At the r²SCAN level, the complex formed by a H interstitial and a S atom occupying an As lattice site in cubic GaAs (charge 0, C3v symmetry, atom: the defect's H, with 1 Ga as neighbours) shows an Einstein wavenumber ν̃_E in the stiffest direction with the remaining atoms held fixed of 1719 cm^-1, an Einstein wavenumber along the intermediate principal axis (all other atoms fixed) of 752 cm^-1 and a lowest principal Einstein frequency of the atom with the rest of the lattice held fixed of 751 cm^-1. According to HSE06 at r²SCAN's lattice, O on C's site next to O on C's site in 3C-SiC [F-43m] (3C polytype, charge +2, Cs symmetry, atom: the defect's O with the shorter distance to its nearest Si, with 3 Si as neighbours) has an Einstein wavenumber ν̃_E in the stiffest direction with the remaining atoms held fixed of 560 cm^-1. According to RPBE at r²SCAN's lattice, F on N's site next to a vacancy of Ga in wurtzite GaN [P63mc] (charge +1, Cs symmetry, atom: the defect's F, with 3 Ga as neighbours) (remark: the ground state's spin is unsure) has an Einstein wavenumber ν̃_E in the stiffest direction with the remaining atoms held fixed of 294 cm^-1. At the r²SCAN level, the complex formed by a Si atom occupying an Al lattice site and a Si atom occupying an Al lattice site in zinc blende AlAs (charge 0, Cs symmetry, atom: the defect's Si with the shorter distance to its nearest As, with 4 As as neighbours) (remark: the defect has a further local mode, which wasn't calculated) shows an Einstein wavenumber ν̃_E in the stiffest direction with the remaining atoms held fixed of 362 cm^-1, an Einstein wavenumber along the intermediate principal axis (all other atoms fixed) of 331 cm^-1 and a lowest principal Einstein frequency of the atom with the rest of the lattice held fixed of 330 cm^-1. At the r²SCAN level, the complex formed by a N atom occupying an O lattice site and a B atom occupying a Mg lattice site in periclase (MgO) (charge 0, Cs symmetry, atom: the defect's B, with 1 N, 2 O and 3 Mg as neighbours) shows an Einstein wavenumber ν̃_E in the stiffest direction with the remaining atoms held fixed of 1025 cm^-1, an Einstein wavenumber along the intermediate principal axis (all other atoms fixed) of 827 cm^-1 and a lowest principal Einstein frequency of the atom with the rest of the lattice held fixed of 672 cm^-1. At the HSE06 at r²SCAN's lattice level, N on B's site in BN [F-43m] (charge +1, C3v symmetry, atom: the defect's N, with 3 N as neighbours) shows an Einstein wavenumber ν̃_E in the stiffest direction with the remaining atoms held fixed of 888 cm^-1. At the r²SCAN level, the complex formed by an O vacancy and a B atom occupying a Be lattice site in wurtzite BeO (charge +1, C3v symmetry, atom: the defect's B, with 3 O as neighbours) shows an Einstein wavenumber ν̃_E in the stiffest direction with the remaining atoms held fixed of 722 cm^-1, an Einstein wavenumber along the intermediate principal axis (all other atoms fixed) of 720 cm^-1 and a lowest principal Einstein frequency of the atom with the rest of the lattice held fixed of 649 cm^-1. At the r²SCAN level, the complex formed by a Ti atom occupying an Al lattice site and a C atom occupying a N lattice site in 2H-AlN (charge 0, C3v symmetry, atom: the defect's C, with 1 Ti and 3 Al as neighbours) shows an Einstein wavenumber ν̃_E in the stiffest direction with the remaining atoms held fixed of 765 cm^-1, an Einstein wavenumber along the intermediate principal axis (all other atoms fixed) of 704 cm^-1 and a lowest principal Einstein frequency of the atom with the rest of the lattice held fixed of 703 cm^-1. At the r²SCAN level, the complex formed by a Si atom occupying a Ga lattice site and an O atom occupying a P lattice site in zinc blende GaP [#216] (charge 0, Cs symmetry, atom: the defect's O, with 1 Si and 1 Ga as neighbours) shows an Einstein wavenumber ν̃_E in the stiffest direction with the remaining atoms held fixed of 743 cm^-1, an Einstein wavenumber along the intermediate principal axis (all other atoms fixed) of 273 cm^-1 and a lowest principal Einstein frequency of the atom with the rest of the lattice held fixed of 217 cm^-1. According to PBEsol at r²SCAN's lattice, the complex formed by a Ti atom occupying a Hf lattice site and a P atom occupying a Si lattice site in hafnon (HfSiO4) (charge -2, C1 symmetry, atom: the defect's P, with 3 O and 1 Si as neighbours) has an Einstein wavenumber ν̃_E in the stiffest direction with the remaining atoms held fixed of 656 cm^-1. At the RPBE at r²SCAN's lattice level, the complex formed by a Si atom occupying an Al lattice site and a N atom occupying an O lattice site in θ-Al2O3 (charge +1, at a 3-fold site of O, C1 symmetry, atom: the defect's N, with 1 Si and 2 Al as neighbours) shows an Einstein wavenumber ν̃_E in the stiffest direction with the remaining atoms held fixed of 805 cm^-1. At the r²SCAN level, O on F's site in CaF2 [Fm-3m] (charge -1, Td symmetry, atom: the defect's O, with 4 Ca as neighbours) shows an Einstein wavenumber ν̃_E in the stiffest direction with the remaining atoms held fixed of 426 cm^-1, an Einstein wavenumber along the intermediate principal axis (all other atoms fixed) of 423 cm^-1 and a lowest principal Einstein frequency of the atom with the rest of the lattice held fixed of 421 cm^-1. According to PBEsol at r²SCAN's lattice, an Al atom occupying a Hf lattice site in ZrHfO4 [#7] (polar orthorhombic phase, Hf and Zr in alternate (001) planes, charge -1, C1 symmetry, atom: the defect's Al, with 6 O as neighbours) has an ωE (stiffest axis, all other atoms clamped, 96-site cell, 1 k-point) of 360 cm^-1. At the PBEsol at r²SCAN's lattice level, a S atom occupying an O lattice site in monoclinic HfO2 (charge +2, at a 3-fold site of O, C1 symmetry, atom: the defect's S, with 1 O and 3 Hf as neighbours) shows an Einstein wavenumber ν̃_E in the stiffest direction with the remaining atoms held fixed of 445 cm^-1. At the RPBE at r²SCAN's lattice level, a Na atom occupying a Ga lattice site in beta-Ga2O3 [#12] (charge -2, at a 6-fold site of Ga, Cs symmetry, atom: the defect's Na, with 6 O as neighbours) shows an ωE (stiffest axis, all other atoms clamped, 80-site cell, 1 k-point) of 359 cm^-1. At the r²SCAN level, a substitutional F dopant in cubic diamond (C) (charge -2, C1 symmetry, atom: the defect's F, with 1 C as neighbours) shows an Einstein wavenumber ν̃_E in the stiffest direction with the remaining atoms held fixed of 896 cm^-1, an Einstein wavenumber along the intermediate principal axis (all other atoms fixed) of 401 cm^-1 and a lowest principal Einstein frequency of the atom with the rest of the lattice held fixed of 343 cm^-1.